Computed values

Task: estimate the DFT-r2SCAN result for tetragonal Mg4Co2Rh5P6 (space group I4/mmm).
Answer: heat of formation -0.76 eV/atom

Task: estimate the DFT-r2SCAN result for K2Zn3H8 (space group P21/c).
Answer: mean atomic volume 15.2 Å^3/atom

Task: estimate the DFT-r2SCAN result for orthorhombic Cr2IrPt (space group Cmcm).
Answer: modulus of elasticity in shear 113 GPa and Young modulus 287 GPa

Task: estimate the DFT-r2SCAN result for the cubic Y2Ir (111) surface (space group Fm-3m).
Answer: workfunction 2.64 eV

Task: estimate the HSE06, as a correction to r²SCAN+rVV10 result for the tetragonal BaCu2O2 (100) surface (space group I41/amd).
Answer: HSE06 ionisation potential (IP) for the lowest-energy facet 4.09 eV and electron affinity χ calculated with HSE06 1.49 eV

Q: What does DFT-PBEsol give for monoclinic Y10Ga2TeS7 (space group Pm)?
A: The heat of formation is -1.76 eV/atom.

Task: estimate the DFT-HSE06 result for Ga2TaSbO8 (space group P2/c).
Answer: theoretical band-gap energy 4.18 eV

Q: What does DFT-HSE06 give for triclinic Ba7Cu8ZnSi16O48 (space group P1)?
A: The heat of formation is -2.52 eV/atom.